First-principles data

Formula, Space group, Case, Theory, r2SCAN+vdW rms vibrational amplitude of Sb per Cartesian direction at 298 K [Å]
BaMg₂Sb₂ (barium magnesium antimonide), P-3m1, element: Sb, "r2SCAN+rVV10, harmonic", 0.096